First-principles data

A sheet of Cu2MoSe4 [I-42m] (1 layer) was studied in r2SCAN meta-GGA, where its computed band gap equals 1.09 eV.